Simulation summary

SrCdSbBr (P-3m1) by HSE06+D3 => ΔE_f -1.24 eV per atom
Mg8PdHg (P4/mmm) by DFT-r2SCAN => ΔE_f -0.19 eV per atom
LiBCl4 (I-4) by DFT-PBEsol => magnetic moment 0.00 μB/atom
MoN (I41md), NM calculation by DFT-r2SCAN => ΔE_f -0.44 eV per atom [experiment: MoN (phase not stated): formation enthalpy = -17 kcal/mol]